DFT results

Task: estimate the DFT (r2SCAN) result for titanium technetium oxide (TiTcO4) [Pnc2].
Answer: maximum atomic magnetic moment μ_max 1.61 μB, Js 0.00 T and energy change from FM to the most stable non-FM ordering -70 meV per magnetic atom

Q: What does DFT (r2SCAN) give for a (111)-oriented surface of cerium cobalt boride (CeCoB4) [P4/mmm]?
A: The WF is 3.85 eV.

Q: What does r2SCAN+U give for V3O4 [I41/amd]?
A: The V/N is 10.8 Å³ per atom.

Q: What does vdW-DF3-opt2 give for chromium tantalum niobium sulfide (CrTa9Nb2S6) [Pma2]?
A: The magnetization M is 0.00 μB/atom.

Q: What does DFT (PBEsol) give for a (10-10)-oriented surface of iron cobalt nickel boride (FeCo3Ni3B3) [P6_3mc]?
A: The WF is 4.94 eV.

Task: estimate the hybrid DFT (HSE06) result for Be4Mn2B2O11 [Cc].
Answer: maximum atomic magnetic moment μ_max 2.50 μB, Js 0.00 T and energy change from FM to the most stable non-FM ordering -15 meV per magnetic atom

Task: estimate the DFT (r2SCAN) result for scandium palladium hydride (Sc5Pd2H6) [I4/mmm].
Answer: calculated bandgap 0.00 eV

Task: estimate the HSEsol result for lithium cadmium beryllium selenide (Li2Cd4BeSe6) [I-4].
Answer: V/N 23.1 Å³ per atom